| formula | symmetry | system | theory | remark | result |
|---|---|---|---|---|---|
| ZnGaAsS | R3m | biaxially strained by +1.5% in the (0001) plane | LDA | - | energy difference ΔE with respect to the unstrained lattice 4.773 meV/atom; average in-plane stress (tensile positive) 2.458 GPa |
| Ag$_2$BiAsO$_6$ | C2 | ε_[100] = +1.2%, uniaxial | r2SCAN+SOC | - | energy difference ΔE with respect to the unstrained lattice 0.846 meV/atom; applied uniaxial stress (σ > 0 for tension) 1.647 GPa |
| AlN | F$\bar{4}$3m | [111] axis strained by -1.5%, remaining dimensions unchanged | LDA | - | energy difference ΔE with respect to the unstrained lattice 3.358 meV/atom; applied uniaxial stress (σ > 0 for tension) -7.152 GPa |
| wolframite NiWO$_4$ | - | +1.5% biaxial strain parallel to (010), zero out-of-plane strain | MACE-MPA-0 (machine-learned potential) | not the ground state | energy difference ΔE with respect to the unstrained lattice 5.345 meV/atom; average in-plane stress (tensile positive) 4.886 GPa |
| Ge3N4 | P31c | +3.6% biaxial strain in the (11-20) plane, other dimensions held | PET-OMat-S (machine-learned potential) | - | energy difference ΔE with respect to the unstrained lattice 38.19 meV/atom; average in-plane stress (tensile positive) 12.37 GPa |
| GaO | Immm | +3% biaxial strain in the (001) plane | GGA-PBEsol | - | energy difference ΔE with respect to the unstrained lattice 15.85 meV/atom; average in-plane stress (tensile positive) 6.648 GPa |
| ordered Sc$_{0.5}$In$_{0.25}$Al$_{0.25}$N | R3m | +2.25% biaxial strain parallel to (0001), zero out-of-plane strain | GGA-PBEsol | - | energy difference ΔE with respect to the unstrained lattice 16.95 meV/atom; average in-plane stress (tensile positive) 10.96 GPa |
| Cd5Hg3S8 | P3m1 | -3% biaxial strain in the (0001) plane, other dimensions held | GGA-PBEsol | - | energy difference ΔE with respect to the unstrained lattice 20.36 meV/atom; average in-plane stress (tensile positive) -4.611 GPa |
| BeZnS$_2$ | R3m | +1.6% biaxial strain parallel to (0001), zero out-of-plane strain | MS2 | - | energy difference ΔE with respect to the unstrained lattice 5.007 meV/atom; average in-plane stress (tensile positive) 3.208 GPa |
| vacancy-ordered double perovskite Rb$_2$SnBr$_6$ | - | +2.25% biaxial strain parallel to (001), zero out-of-plane strain | r²SCAN | - | energy difference ΔE with respect to the unstrained lattice 2.616 meV/atom; average in-plane stress (tensile positive) 0.555 GPa |
| ZnSnSb$_2$ | I$\bar{4}$2d | +3.6% biaxial strain parallel to (001), zero out-of-plane strain | r²SCAN | - | energy difference ΔE with respect to the unstrained lattice 24.53 meV/atom; average in-plane stress (tensile positive) 3.202 GPa |
| ordered MgSn$_{0.5}$Si$_{0.5}$N$_2$ | I$\bar{4}$2m | ε_[100] = -3%, uniaxial | r2SCAN+D3(BJ) | - | energy difference ΔE with respect to the unstrained lattice 3.617 meV/atom; applied uniaxial stress (σ > 0 for tension) -3.044 GPa |
| HgBe$_3$S$_3$Se | R3m | ε_[11$\bar{2}$0] = -1%, uniaxial | GGA-PBEsol | - | energy difference ΔE with respect to the unstrained lattice 0.560 meV/atom; applied uniaxial stress (σ > 0 for tension) -1.048 GPa |
| Ag$_2$ZnSiS$_4$ | Pc | biaxially strained by +1.5% in the (010) plane | LDA | - | energy difference ΔE with respect to the unstrained lattice 3.101 meV/atom; average in-plane stress (tensile positive) 1.678 GPa |
| AuInS$_2$ | R$\bar{3}$m | ε_[0001] = -1%, uniaxial | PET-MAD-S 1.6+D3(BJ) (machine-learned potential) | - | energy difference ΔE with respect to the unstrained lattice 1.524 meV/atom; applied uniaxial stress (σ > 0 for tension) -2.071 GPa |
| B2NP | R3m | +1.5% biaxial strain in the (0001) plane, other dimensions held | GFN1-xTB (tight binding) | - | energy difference ΔE with respect to the unstrained lattice 6.215 meV/atom; average in-plane stress (tensile positive) 7.268 GPa |
| Cs$_2$SeI$_4$ | I4/mmm | biaxially strained by +1.2% in the (001) plane | optB88-vdW | - | energy difference ΔE with respect to the unstrained lattice 0.772 meV/atom; average in-plane stress (tensile positive) 0.208 GPa |
| CsKCd2SPo2 | Cm | +3.6% biaxial strain in the (001) plane | rev-vdW-DF2 | - | energy difference ΔE with respect to the unstrained lattice 8.163 meV/atom; average in-plane stress (tensile positive) 0.932 GPa |
| SrRu$_2$O$_6$ | P$\bar{3}$1m | biaxially strained by +0.8% in the (10$\bar{1}$0) plane | GGA-PBEsol | - | energy difference ΔE with respect to the unstrained lattice 0.654 meV/atom; average in-plane stress (tensile positive) 0.959 GPa |
| ordered Ge$_{2.5}$Si$_{0.5}$N$_4$ | F$\bar{4}$3m | biaxially strained by +1.5% in the (111) plane | r²SCAN | - | energy difference ΔE with respect to the unstrained lattice 8.666 meV/atom; average in-plane stress (tensile positive) 9.335 GPa |
| ordered Ga$_{0.6}$Al$_{0.4}$As$_{0.6}$P$_{0.4}$ | Cm | sheared by +0.75% between the [001] and [010] axes | GGA-PBEsol | - | energy difference ΔE with respect to the unstrained lattice 0.218 meV/atom; shear stress 0.428 GPa |
| ordered In$_{0.5}$Al$_{2.5}$N$_2$As | R3 | biaxially strained by +1.6% in the (0001) plane | GGA-PBEsol | - | energy difference ΔE with respect to the unstrained lattice 6.071 meV/atom; average in-plane stress (tensile positive) 3.767 GPa |
| Sc2GaAlN4 | P2/m | +2% uniaxial strain along [100], other dimensions held | GGA-PBEsol | - | energy difference ΔE with respect to the unstrained lattice 4.911 meV/atom; applied uniaxial stress (σ > 0 for tension) 8.147 GPa |
| RuAl2 | I4/mmm | +2.25% uniaxial strain along [001], other dimensions held | r²SCAN | - | energy difference ΔE with respect to the unstrained lattice 5.962 meV/atom; applied uniaxial stress (σ > 0 for tension) 5.968 GPa |
| AgInTe2 | I-42m | +1% biaxial strain in the (110) plane, other dimensions held | GGA-PBEsol | - | energy difference ΔE with respect to the unstrained lattice 0.945 meV/atom; average in-plane stress (tensile positive) 0.446 GPa |
| K4SiGeP4 | I222 | +2% uniaxial strain along [001], other dimensions held | GGA-PBEsol | - | energy difference ΔE with respect to the unstrained lattice 1.518 meV/atom; applied uniaxial stress (σ > 0 for tension) 0.864 GPa |
| InTaO$_4$ | Cmmm | sheared by +4.5% between the [010] and [100] axes | r2SCAN+D3(BJ)-ATM | - | energy difference ΔE with respect to the unstrained lattice 2.276 meV/atom; shear stress 1.336 GPa |
| CdCN$_2$ | R$\bar{3}$m | sheared by +3.6% between the [11$\bar{2}$0] and [1$\bar{1}$00] axes | PET-OMAD-S (machine-learned potential) | - | energy difference ΔE with respect to the unstrained lattice 1.477 meV/atom; shear stress 1.003 GPa |
| Cd$_2$SnPbGe$_2$P$_2$As$_2$ | P1 | +1.6% biaxial strain parallel to (100), zero out-of-plane strain | HSE | - | energy difference ΔE with respect to the unstrained lattice 4.777 meV/atom; average in-plane stress (tensile positive) 1.858 GPa |
| Hf3PtS3Se5 | P3m1 | +2% biaxial strain in the (0001) plane, other dimensions held | rVV10 | - | energy difference ΔE with respect to the unstrained lattice 9.083 meV/atom; average in-plane stress (tensile positive) 2.938 GPa |
| BeHgZnS$_3$ | Imm2 | biaxially strained by -0.75% in the (100) plane | GGA-PBEsol | - | energy difference ΔE with respect to the unstrained lattice 0.948 meV/atom; average in-plane stress (tensile positive) -1.058 GPa |
| HgZnSTe | I212121 | +1.5% uniaxial strain along [001] | GGA-PBEsol | - | energy difference ΔE with respect to the unstrained lattice 0.626 meV/atom; applied uniaxial stress (σ > 0 for tension) 0.519 GPa |